Calculated properties

When the (010) surface of Ga2AlAsTe3 (space group Cm) (10.2 Å film) is calculated with PBEsol, the calculated band gap is 0.6 eV.
We ran r2SCAN on Ga4Ni8V3Zr (space group Pm-3m, #221) and found that its N(E) within ~0.4 eV of EF is 0.755 states/eV per atom and its energy of mixing ΔE_mix (reference states: VNi2Ga and ZrNi2Ga, both in space group Fm-3m) is 9.103 meV atom⁻¹.
We ran r2SCAN on MoTa3 (space group I4/mmm, #139) and found that its V/N is 17 Å³/atom.
We ran HSEsol on the (10-10) surface of Y3CBi (space group P63/mmc) (5.8 Å film) and found that its calculated band gap is 0.0 eV.
We ran HSE06 on PbBa2F6 (100) (space group Immm, #71) (6.4 Å film) and found that its ionization potential is 6.7 eV.
When Ca on the Sr site in In4PdSr (space group P21/m, #11) (1 in 4) is calculated with r2SCAN, the substitution energy is 0.2 eV.
When ThSe (110) (space group Pm-3m, #221) (15.3 Å film) is calculated with TASK, the N(E) within ~0.2 eV of EF is 0.587 states/eV per atom.
When In3BiSe6 (space group P21/m, #11) is calculated with PBEsol, the lowest optical-branch frequency at the BZ center (negative for an imaginary mode) is 15.93 cm⁻¹.
We ran HSE06 on a neutral Ge vacancy (site 2 of 4) in Ge4Si11C (space group Cm) (32-atom cell, from the pure elements) (remark: doubtful: it includes the strain energy of another functional's geometry) and found that its E_form is 3.3 eV.
When PrNi2In (space group Pmma) is calculated with PBEsol, the net magnetic moment μ is 0.5 μ_B/atom.
When Pd3MgP (space group P21/m, #11) is calculated with HSE06, the calculated band gap is 0.0 eV.
When ZnCaO2 (001) (space group Pnma, #62) (5.3 Å film) is calculated with HISS, the ionization potential is 7.1 eV.
We ran r2SCAN on CaAg2GeS4 (space group I222) and found that its direction-averaged hole mass mh (harmonic mean) is 0.411 m_e.
When the (100) surface of V2AgO6 (space group P-1) (3.5 Å film) is calculated with r2SCAN, the ionization potential is 6.6 eV.
We ran v2-sregTM on a neutral vacant Pd site (site 4 of 5) in InPd14Mg (space group P4/mmm, #123) (32-atom cell) and found that its N(E) within ~0.4 eV of EF is 1.147 states/eV per atom.
We ran PBEsol on InSbNb2O8 (space group C2) and found that its E_form is -2.2 eV per atom.
We ran r2SCAN on Ge on the Si site (site 6 of 6) in PdSi3P2 (space group P1, #1) (1 in 18) and found that its a-axis length is 4.851 Å, its lattice parameter b is 5.549 Å, its c is 8.112 Å, its average bond length at the dopant site (4 nearest neighbors) is 2.362 Å and its volume change per atom is 0.462 %.
When RhLaGe (001) (space group C2/m, #12) (5.2 Å film) is calculated with PBEsol, the N(E) within ~0.2 eV of EF is 0.848 states/eV per atom.
We ran vdW-DF3-opt2 on Bi on the Sc site (4-fold site) in Co2Sc5Te (space group Fmmm, #69) (1 in 20) and found that its N(E) within ~0.4 eV of EF is 0.993 states/eV per atom.
When Y2TeS (space group R3m, #160) is calculated with r2SCAN, the E_form is -2.0 eV per atom.
We ran r²SCAN+SOC on a neutral vacant Sc site in SnScO2 (space group R-3m, #166) (28-atom cell) and found that its N(E) within ~0.4 eV of EF is 0.154 states/eV per atom.
We ran SevenNet-l3i5 (machine-learned potential) on Al7Nb4Ta2 (space group R-3m, #166) and found that its E_form is -0.3 eV per atom.
When a neutral Se vacancy in LaAgOSe (space group P4/nmm) (32-atom cell, from the pure elements) is calculated with PBEsol, the E_form is 2.1 eV.
We ran r2SCAN on Nb3Ta5Ba2O12 (space group Fmmm, #69) and found that its E_form is -2.7 eV per atom.